Mn4GeP (Pnma) by r²SCAN → density 6.44 g/cm³, energy above competing phases 2 meV/atom, cohesive energy 3.75 eV/atom, states at Fermi level 0.31 per eV per atom
TaS₃ (No. 11) by r²SCAN+rVV10 → density 5.78 g/cm³, energy above competing phases 142 meV/atom, cohesive energy 5.22 eV/atom [observed: TaS3 (phase not stated): density = 5.959 g/cm³ (x-ray)]